We ran LAK on r2SCAN geometries on a Zn atom (bonded to 4 O; 3.78 Å from the defect) at an O vacancy (charge 0; the missing O was bonded to 2 In, 1 Ga and 1 Zn; nearest metals In at 1.9 Å, Zn at 2.0 Å, Ga at 2.0 Å, In at 2.1 Å and Zn at 3.3 Å) in non-crystalline InGaZnO4 (remark: such values missed their lab check; a learned potential made the glass) and found that its electric quadrupole interaction constant C_Q(⁶⁷Zn) is 30.3 MHz.